CsAcSeS (space group P2/m, #10)
functional: r²SCAN+D3(BJ)-ATM
theoretical band-gap energy: 2.78 eV

Sc₂AlN₃ (space group I4/mmm, #139)
functional: PBE0-1/3
theoretical band-gap energy: 2.68 eV

Co₅Al₂ (space group R3̄m, #166)
functional: PBEsol+DMFT
theoretical band-gap energy: 0.00 eV

Cs₄ZnP₂ (space group R3̄m, #166), (0001) in-plane biaxial strain of +1.6%, no out-of-plane cell relaxation
functional: PBEsol
theoretical band-gap energy: 0.82 eV

CSi₉ (space group I4̄, #82)
functional: PBEsol
theoretical band-gap energy: 0.65 eV

ZnPbAsSb (space group Cc, #9)
functional: HSEsol+SOC
theoretical band-gap energy: 0.00 eV

MgZnCuInS₄ (space group I4̄, #82)
functional: revPBE0
theoretical band-gap energy: 3.00 eV

LaCuZnGa₂ (space group I4̄m2, #119)
functional: LAK
theoretical band-gap energy: 0.00 eV